Computed values

## gas-phase dissociation Cu(NEtMe) → Cu + NEtMe
PBE0-D3(BJ)//ωB97X-D3(BJ) results
remark: not checked against measurements
BDE(0 K): 1.74 eV

## gas-phase dissociation SiCpF2 → SiF2 + Cp
B2GP-PLYP-D3(BJ)//ωB97X-D3(BJ) results
remark: not checked against measurements
BDE(0 K): 1.10 eV

## the gas-phase dissociation MgCpBr → MgCp + Br
B2GP-PLYP-D3(BJ)//ωB97X-D3(BJ) results
remark: not checked against measurements
BDE(0 K): 4.25 eV

## gas-phase dissociation ZnCpEt → ZnCp + C2H5
ωB97M-V//ωB97X-D3(BJ) results
remark: not checked against measurements
BDE(0 K): 2.83 eV

## dissociation of HNCO into NCO and H in the gas phase, parent molecule: isocyanic acid
B2GP-PLYP-D3(BJ)//ωB97X-D3(BJ) results
remark: not checked against measurements
BDE(0 K): 4.73 eV

## the gas-phase dissociation Zn(CF3) → Zn + CF3
r²SCAN-D4//ωB97X-D3(BJ) results
remark: not checked against measurements
BDE(0 K): 0.76 eV

## the gas-phase dissociation ZnCl2(CO) → ZnCl2 + CO
PBE0-D3(BJ)//ωB97X-D3(BJ) results
remark: not checked against measurements
BDE(0 K): 0.18 eV

## gas-phase dissociation Si(iBu)F3 → SiF3 + iBu
r²SCAN-D4//ωB97X-D3(BJ) results
remark: not checked against measurements
BDE(0 K): 3.89 eV